With ωB97X-V, we obtain for the transition state of the gas-phase reaction MoO2Br2 + Si(NH2)4 → MoO2(NH2)Br + SiBr(NH2)3 (singlet path; second reactant: a molecular model of an amino group; surface modeled: silicon nitride) (remark: another of the model's groups binds in the highest saddle, which may lie too low) a Si-Br distance (forming bond) of 2.44 Å and a Si-Br Mayer bond order (forming bond) of 0.80.